Computed values

With HSE06, we obtain for the (100) surface of LaPd5Ag2 intermetallic [I4/mmm, No. 139] (10.4 Å film) (remark: doubtful: it includes the strain energy of another functional's geometry) a surface energy per unit area of 1.18 J m-2.
Calculations on ordered In0.6Al0.4P0.8Sb0.2(11-20) [R3m, No. 160] (8.3 Å film) with PBEsol yield a surface energy per unit area of 0.66 J m-2.